Simulation summary

We ran PET-OMAD-S (machine-learned potential) on ZrTaC2 in P4/mmm (+2.25% shear strain between [001] and [110]) and found that its min. optical phonon freq. at Γ (imag. as negative) is 188.6 cm⁻¹. We ran r2SCAN on a 2D sheet of Sc₂Te₃ (scandium sesquitelluride) and found that its conduction band minimum below the vacuum level is 4.72 eV.